Relaxed structures from a DFT study of C on N's site at the perfect basal screw dislocation in AlN (P63mc)

They can include metastable forms and reference structures, such as a clean host or a free molecule. Learned potentials proposed many of the starting structures, and made any amorphous part.

The defect in the dipole's cell (Al288CN287, charge -1), relaxed in r2SCAN:
576
Lattice="16.2484 -14.9327 1.5532 16.1962 14.9327 -1.5536 0 0 12.4276" pbc="T T T"
N 22.716 7.179 -0.652
Al 10.13 7.761 -0.601
Al 20.927 7.768 -0.472
N 20.932 9.668 -0.453
Al 11.931 10.242 -0.457
N 20.908 4.716 -0.361
Al 11.941 5.279 -0.385
N 11.927 7.174 -0.439
N 17.321 7.183 -0.361
Al 15.527 7.769 -0.358
N 15.529 9.663 -0.364
Al 17.323 10.255 -0.356
N 15.532 4.689 -0.275
Al 17.324 5.287 -0.284
N 17.321 12.151 -0.29
Al 15.526 12.742 -0.27
N 11.926 2.186 -0.158
Al 20.864 2.815 -0.2
N 17.309 2.201 -0.105
Al 15.524 2.791 -0.123
N 15.557 -0.296 0.126
Al 17.344 0.302 0.105
N 20.942 -0.303 0.2
Al 11.958 0.283 0.163
N 3.776 2.197 0.18
Al 29.052 2.795 0.167
N 17.355 -2.782 0.295
Al 15.562 -2.193 0.27
Al 22.717 0.347 0.264
C 25.335 2.211 0.254
N 11.964 -2.802 0.359
Al 20.96 -2.192 0.391
N 10.2 -0.315 0.354
Al 10.177 -2.202 0.504
Al 7.442 2.783 0.517
N 10.166 -5.277 0.624
Al 22.76 -4.672 0.624
N 22.747 -2.779 0.598
N 7.441 4.679 0.58
Al 25.438 5.226 0.579
N 26.383 -5.278 0.925
Al 6.534 -4.682 0.936
N 9.215 7.166 0.938
Al 23.643 7.747 0.879
N 6.521 -2.779 0.962
Al 26.394 -2.196 1.043
Al 23.63 2.808 1.045
N 23.625 4.72 0.995
Al 9.225 5.268 0.952
N 20.015 7.192 1.102
Al 12.834 7.764 1.122
N 12.837 9.654 1.106
Al 20.022 10.251 1.117
N 28.185 -2.806 1.188
Al 4.73 -2.205 1.172
N 26.428 -0.332 1.191
N 9.178 2.181 1.238
N 12.845 4.684 1.197
Al 20.015 5.297 1.195
N 14.628 7.176 1.196
Al 18.222 7.772 1.184
N 18.225 9.668 1.189
Al 14.628 10.252 1.19
Al 6.481 0.317 1.303
N 18.221 4.7 1.279
Al 14.636 5.28 1.263
N 14.63 12.145 1.268
Al 18.223 12.739 1.271
N 4.72 -0.306 1.371
N 31.778 -0.294 1.427
Al 28.168 0.299 1.384
N 14.623 2.194 1.449
N 19.976 2.205 1.404
Al 12.837 2.789 1.382
Al 18.205 2.801 1.429
Al 1.117 0.301 1.455
N 14.655 -12.733 1.662
Al 18.243 -12.136 1.693
N 12.873 -0.306 1.732
N 18.246 -0.294 1.686
Al 14.652 0.293 1.662
Al 20.032 0.313 1.701
N 28.159 2.198 1.717
N 18.262 -10.237 1.836
Al 14.667 -9.651 1.845
N 14.663 -2.787 1.839
Al 18.258 -2.191 1.841
Al 4.684 2.803 1.776
N 12.881 -10.238 1.904
Al 20.051 -9.642 1.926
N 14.666 -7.753 1.912
Al 18.259 -7.161 1.93
N 18.261 -5.267 1.923
Al 14.664 -4.683 1.916
N 20.046 -2.785 1.944
Al 12.868 -2.203 1.885
Al 9.222 0.266 1.9
N 6.437 2.171 1.936
Al 26.352 2.815 1.851
N 20.053 -7.75 2.017
Al 12.869 -7.166 1.982
N 12.872 -5.272 1.999
Al 20.058 -4.678 1.997
N 23.712 -0.302 1.971
N 9.237 -2.785 2.102
N 26.381 4.709 2.111
Al 6.507 5.267 2.123
N 9.237 -7.775 2.161
Al 23.669 -7.172 2.235
N 23.675 -5.273 2.203
Al 9.248 -4.691 2.192
Al 23.677 -2.183 2.166
N 7.453 -5.272 2.464
Al 25.469 -4.681 2.463
Al 7.455 -2.198 2.503
N 22.718 7.183 2.467
Al 10.131 7.761 2.507
N 25.457 -2.791 2.551
N 10.156 4.677 2.553
Al 22.718 5.28 2.557
Al 20.928 7.77 2.638
Al 11.929 10.246 2.65
N 3.818 -2.784 2.726
N 7.502 -0.3 2.711
Al 25.44 0.312 2.715
Al 11.942 5.279 2.723
N 11.927 7.174 2.668
N 17.322 7.183 2.747
Al 15.528 7.769 2.749
N 15.53 9.663 2.744
N 20.932 9.669 2.654
Al 29.083 -2.193 2.768
N 22.645 2.181 2.771
Al 10.152 2.791 2.78
N 15.534 4.689 2.833
N 20.919 4.711 2.751
Al 17.326 5.287 2.825
Al 17.324 10.255 2.751
N 17.322 12.151 2.817
Al 15.527 12.741 2.837
N 29.096 -0.301 2.921
N 11.926 2.186 2.949
Al 20.901 2.81 2.91
N 2.025 -0.295 2.982
Al 3.807 0.306 2.973
Al 30.87 0.3 2.998
N 17.31 2.2 3.007
Al 15.526 2.791 2.986
N 17.345 -12.734 3.222
Al 15.554 -12.139 3.231
N 15.557 -0.296 3.234
Al 17.344 0.302 3.213
N 20.937 -0.301 3.305
Al 11.959 0.283 3.27
N 3.776 2.197 3.286
Al 29.061 2.798 3.272
N 15.571 -10.241 3.383
Al 17.359 -9.647 3.397
N 17.354 -2.781 3.402
Al 15.562 -2.194 3.376
Al 22.704 0.33 3.374
N 25.406 2.205 3.448
N 20.96 -10.232 3.479
Al 11.966 -9.648 3.485
N 17.359 -7.751 3.475
N 11.961 -7.748 3.541
Al 15.564 -7.164 3.466
N 15.566 -5.268 3.471
Al 17.36 -4.677 3.467
N 11.964 -2.801 3.466
Al 20.957 -2.195 3.497
N 10.2 -0.315 3.461
Al 20.963 -7.165 3.588
N 20.966 -5.27 3.569
Al 11.96 -4.696 3.558
Al 10.177 -2.202 3.61
Al 7.443 2.783 3.624
Al 10.155 -7.186 3.697
N 10.164 -5.278 3.729
Al 22.76 -4.672 3.732
N 22.745 -2.777 3.708
N 7.441 4.679 3.687
Al 25.447 5.274 3.703
N 22.755 -7.767 3.763
N 26.384 -5.278 4.033
Al 6.534 -4.682 4.041
N 9.215 7.166 4.045
Al 23.642 7.762 3.99
N 6.521 -2.779 4.069
Al 26.391 -2.181 4.141
N 23.659 4.695 4.098
Al 9.225 5.268 4.059
Al 23.676 2.792 4.172
N 20.017 7.189 4.21
Al 12.833 7.766 4.229
N 12.836 9.657 4.212
Al 20.023 10.251 4.225
N 28.18 -2.797 4.294
Al 4.73 -2.205 4.279
N 26.415 -0.3 4.281
N 9.178 2.181 4.345
N 12.846 4.684 4.304
Al 20.021 5.293 4.304
N 14.628 7.176 4.303
Al 18.224 7.771 4.292
N 18.226 9.667 4.297
Al 14.628 10.252 4.297
Al 6.481 0.317 4.41
N 18.227 4.699 4.387
Al 14.637 5.281 4.37
N 14.63 12.146 4.374
Al 18.224 12.738 4.378
N 4.72 -0.306 4.478
N 31.781 -0.294 4.533
Al 28.174 0.297 4.485
N 19.995 2.204 4.51
Al 12.838 2.789 4.489
Al 18.217 2.799 4.535
Al 1.119 0.301 4.562
N 14.624 2.194 4.557
N 14.659 -12.733 4.77
Al 18.244 -12.136 4.798
N 12.874 -0.305 4.839
N 18.247 -0.293 4.793
Al 14.653 0.294 4.769
Al 20.032 0.314 4.811
N 28.161 2.197 4.815
N 18.262 -10.237 4.942
N 14.662 -2.787 4.946
Al 18.257 -2.19 4.948
Al 4.684 2.803 4.882
N 12.88 -10.237 5.012
Al 14.667 -9.649 4.951
Al 20.052 -9.642 5.032
N 14.664 -7.752 5.019
Al 18.259 -7.161 5.037
N 18.262 -5.266 5.03
Al 14.663 -4.683 5.023
Al 12.868 -2.202 4.991
Al 9.223 0.266 5.007
N 6.437 2.171 5.043
Al 26.382 2.808 4.98
N 20.053 -7.749 5.124
Al 12.866 -7.167 5.087
N 12.871 -5.273 5.105
Al 20.058 -4.677 5.105
N 20.046 -2.783 5.051
N 23.716 -0.288 5.072
N 9.238 -2.784 5.208
N 26.386 4.697 5.211
Al 6.507 5.268 5.229
N 9.238 -7.754 5.276
Al 23.67 -7.17 5.342
N 23.677 -5.27 5.31
Al 9.249 -4.688 5.298
Al 23.677 -2.179 5.27
N 7.453 -5.265 5.573
Al 25.47 -4.674 5.568
Al 7.455 -2.197 5.61
N 22.724 7.172 5.571
Al 10.13 7.763 5.613
N 25.46 -2.778 5.654
N 10.156 4.677 5.66
Al 22.732 5.267 5.666
Al 20.932 7.765 5.745
N 3.819 -2.785 5.833
N 7.502 -0.3 5.818
Al 25.447 0.295 5.84
Al 11.941 5.28 5.829
N 11.926 7.175 5.774
N 20.935 9.666 5.761
Al 11.93 10.247 5.757
Al 29.083 -2.193 5.875
N 22.667 2.185 5.886
Al 10.152 2.791 5.886
N 15.536 4.689 5.94
N 20.93 4.708 5.858
Al 17.329 5.286 5.932
N 17.323 7.182 5.853
Al 15.529 7.769 5.856
N 15.53 9.663 5.85
Al 17.324 10.255 5.858
N 17.322 12.15 5.924
Al 15.528 12.741 5.944
N 29.096 -0.299 6.024
Al 20.915 2.807 6.02
N 2.026 -0.296 6.09
Al 3.807 0.306 6.08
Al 30.873 0.299 6.104
N 11.926 2.186 6.056
N 17.318 2.201 6.113
Al 15.53 2.791 6.093
N 17.349 -12.734 6.328
Al 15.56 -12.138 6.336
N 15.559 -0.295 6.34
Al 17.345 0.303 6.321
N 20.942 -0.299 6.411
Al 11.959 0.284 6.377
N 3.778 2.197 6.393
Al 29.072 2.799 6.375
N 15.572 -10.24 6.488
Al 17.36 -9.646 6.503
N 17.355 -2.781 6.509
Al 15.562 -2.193 6.483
Al 22.709 0.331 6.487
N 25.412 2.199 6.513
N 20.96 -10.232 6.585
Al 11.973 -9.645 6.591
N 17.359 -7.75 6.581
N 11.96 -7.747 6.649
Al 15.564 -7.163 6.572
N 15.566 -5.268 6.577
Al 17.36 -4.676 6.574
N 11.965 -2.799 6.573
Al 20.958 -2.194 6.604
N 10.2 -0.314 6.568
Al 20.963 -7.165 6.695
N 20.967 -5.268 6.675
Al 11.963 -4.692 6.665
Al 10.177 -2.201 6.717
Al 7.442 2.783 6.731
Al 10.159 -7.171 6.81
N 10.166 -5.27 6.838
Al 22.761 -4.67 6.838
N 22.747 -2.774 6.812
N 7.441 4.679 6.793
Al 25.451 5.275 6.812
N 22.755 -7.767 6.869
N 26.383 -5.274 7.138
Al 23.643 7.758 7.097
Al 6.534 -4.678 7.15
N 6.521 -2.776 7.176
N 23.67 4.689 7.21
Al 9.225 5.269 7.165
N 9.215 7.167 7.151
Al 26.394 -2.185 7.252
Al 23.687 2.783 7.317
N 20.019 7.186 7.315
Al 12.833 7.766 7.335
N 12.836 9.656 7.318
Al 20.024 10.25 7.331
N 28.182 -2.796 7.401
Al 4.73 -2.203 7.387
N 26.422 -0.304 7.389
N 12.845 4.684 7.41
Al 20.026 5.291 7.412
N 14.627 7.176 7.409
Al 18.226 7.77 7.398
N 18.227 9.667 7.403
Al 14.628 10.252 7.404
Al 6.481 0.318 7.517
N 9.177 2.181 7.452
N 18.23 4.698 7.493
Al 14.635 5.281 7.475
N 14.63 12.146 7.481
Al 18.223 12.738 7.485
N 4.719 -0.305 7.585
N 31.78 -0.295 7.64
Al 28.18 0.296 7.592
N 20.006 2.206 7.618
Al 12.837 2.789 7.594
Al 18.224 2.798 7.642
Al 1.119 0.301 7.669
N 14.623 2.194 7.66
N 14.664 -12.734 7.872
Al 18.246 -12.135 7.905
N 12.874 -0.305 7.946
N 18.25 -0.292 7.899
Al 14.653 0.294 7.876
Al 20.037 0.315 7.92
N 28.172 2.197 7.909
N 18.263 -10.236 8.048
Al 4.683 2.803 7.989
N 12.885 -10.237 8.115
Al 14.672 -9.648 8.057
Al 20.053 -9.642 8.139
N 14.666 -7.751 8.125
Al 18.26 -7.16 8.143
N 18.262 -5.266 8.136
Al 14.664 -4.682 8.13
N 14.663 -2.786 8.053
Al 12.869 -2.201 8.099
Al 18.259 -2.19 8.055
Al 9.223 0.266 8.114
Al 26.396 2.807 8.066
N 20.054 -7.749 8.23
Al 12.868 -7.165 8.194
N 12.872 -5.272 8.211
Al 20.058 -4.677 8.212
N 20.048 -2.783 8.157
N 23.718 -0.284 8.172
N 6.437 2.171 8.15
N 9.237 -2.781 8.316
N 26.395 4.697 8.306
Al 6.507 5.267 8.336
N 9.242 -7.754 8.379
Al 23.67 -7.171 8.448
N 23.677 -5.272 8.415
Al 9.249 -4.684 8.407
Al 23.678 -2.177 8.377
N 7.454 -5.267 8.679
Al 25.469 -4.676 8.675
Al 7.454 -2.195 8.718
N 22.724 7.168 8.675
Al 10.13 7.762 8.72
N 25.459 -2.781 8.76
N 10.155 4.677 8.766
Al 22.737 5.258 8.78
N 3.819 -2.785 8.94
N 7.501 -0.299 8.925
Al 11.941 5.28 8.936
N 11.926 7.174 8.881
Al 20.933 7.763 8.851
N 20.935 9.665 8.868
Al 11.93 10.245 8.864
Al 29.083 -2.192 8.984
Al 25.455 0.3 8.952
N 22.685 2.192 9.018
Al 10.151 2.792 8.993
N 15.533 4.689 9.044
N 20.931 4.708 8.967
Al 17.325 5.287 9.035
N 17.321 7.183 8.958
Al 15.528 7.769 8.962
N 15.53 9.663 8.957
Al 17.323 10.255 8.964
N 17.321 12.151 9.03
N 29.097 -0.3 9.132
Al 20.926 2.806 9.137
Al 15.527 12.742 9.052
N 2.025 -0.296 9.197
Al 3.806 0.307 9.187
Al 30.872 0.299 9.211
N 11.926 2.186 9.162
N 17.309 2.199 9.212
Al 15.525 2.791 9.196
N 17.35 -12.734 9.434
Al 15.562 -12.138 9.443
N 15.558 -0.296 9.447
Al 17.346 0.302 9.427
N 20.944 -0.297 9.517
Al 11.958 0.284 9.484
N 3.776 2.198 9.501
Al 29.075 2.8 9.48
N 15.575 -10.239 9.593
Al 17.362 -9.646 9.61
N 17.355 -2.781 9.616
Al 15.563 -2.193 9.59
Al 22.713 0.337 9.599
N 25.43 2.193 9.559
N 20.959 -10.232 9.692
Al 11.978 -9.643 9.697
N 17.361 -7.75 9.688
Al 15.566 -7.162 9.679
N 15.567 -5.267 9.684
Al 17.361 -4.676 9.681
N 11.965 -2.798 9.68
Al 20.96 -2.192 9.711
N 10.199 -0.314 9.675
N 11.963 -7.745 9.755
Al 20.963 -7.166 9.802
N 20.966 -5.27 9.782
Al 11.964 -4.692 9.772
Al 10.177 -2.201 9.825
Al 7.442 2.783 9.838
Al 10.161 -7.17 9.917
N 10.167 -5.269 9.943
Al 22.76 -4.673 9.944
N 22.746 -2.78 9.914
N 7.44 4.679 9.901
Al 25.454 5.276 9.913
N 22.755 -7.767 9.976
N 26.383 -5.276 10.245
Al 23.643 7.759 10.2
Al 6.534 -4.678 10.256
N 6.521 -2.776 10.283
N 23.674 4.689 10.323
Al 9.225 5.268 10.272
N 9.214 7.166 10.258
Al 26.393 -2.187 10.36
N 20.014 7.19 10.419
Al 12.833 7.764 10.442
N 12.837 9.654 10.425
Al 20.023 10.25 10.437
N 28.182 -2.799 10.508
Al 4.73 -2.203 10.493
N 26.421 -0.314 10.494
Al 23.729 2.766 10.486
N 12.845 4.684 10.517
Al 20.014 5.294 10.512
N 14.628 7.176 10.516
Al 18.222 7.772 10.503
N 18.225 9.668 10.51
Al 14.627 10.252 10.511
Al 6.481 0.318 10.624
N 9.177 2.181 10.559
N 18.219 4.7 10.597
Al 14.636 5.28 10.582
N 14.629 12.146 10.588
Al 18.223 12.738 10.592
N 4.719 -0.305 10.692
N 31.778 -0.294 10.748
Al 28.173 0.3 10.701
N 19.972 2.204 10.709
Al 12.837 2.789 10.702
Al 18.204 2.801 10.741
Al 1.117 0.301 10.776
N 14.623 2.194 10.767
N 14.667 -12.734 10.977
Al 18.244 -12.136 11.014
N 18.249 -0.294 11.006
Al 14.653 0.293 10.982
Al 20.037 0.316 11.026
N 28.18 2.197 11.007
N 12.874 -0.305 11.053
Al 4.683 2.803 11.097
N 12.891 -10.235 11.218
N 18.262 -10.237 11.156
Al 14.675 -9.647 11.163
Al 20.052 -9.642 11.246
N 14.668 -7.75 11.231
N 18.262 -5.266 11.243
Al 14.665 -4.682 11.237
N 14.663 -2.787 11.159
Al 12.869 -2.202 11.206
Al 18.259 -2.19 11.162
Al 9.222 0.266 11.221
Al 26.39 2.804 11.17
N 20.053 -7.75 11.337
Al 12.871 -7.163 11.301
Al 18.26 -7.161 11.251
N 12.873 -5.27 11.317
Al 20.058 -4.677 11.318
N 20.048 -2.784 11.263
N 23.703 -0.299 11.265
N 6.437 2.171 11.257
N 9.238 -2.784 11.423
N 26.411 4.718 11.394
Al 6.507 5.267 11.443
N 9.24 -7.75 11.48
N 23.676 -5.273 11.522
Al 9.249 -4.688 11.515
Al 23.673 -2.18 11.481
Al 23.67 -7.172 11.555
N 7.453 -5.266 11.784
Al 25.468 -4.677 11.782
Al 7.455 -2.197 11.825
N 25.457 -2.784 11.868
N 10.155 4.677 11.874
Al 22.715 5.275 11.871
N 3.818 -2.785 12.046
N 7.501 -0.3 12.032
Al 29.081 -2.192 12.091
Al 25.448 0.3 12.06
N 22.575 2.175 12.085
Al 10.152 2.791 12.1
N 29.092 -0.299 12.241
N 2.025 -0.296 12.304
Al 3.806 0.306 12.294
Al 30.867 0.301 12.32
N 17.346 -12.734 12.543
Al 15.555 -12.139 12.553
N 15.572 -10.24 12.703
Al 17.36 -9.647 12.718
N 20.959 -10.232 12.8
Al 11.983 -9.64 12.8
N 17.36 -7.751 12.795
Al 15.565 -7.163 12.787
N 15.566 -5.268 12.791
Al 17.36 -4.677 12.788
N 11.969 -7.741 12.861
Al 20.963 -7.166 12.909
N 20.966 -5.27 12.889
Al 11.962 -4.697 12.88
Al 10.16 -7.185 13.026
N 22.755 -7.768 13.083
